DFT results

At the r2SCAN+rVV10 level, Zn substituting for Hg (next to 3 S and 1 Te) in Hg3S2Te [P3m1] (1 in 12) shows a calculated HOMO-LUMO energy gap ΔE_HL of 0.000 eV.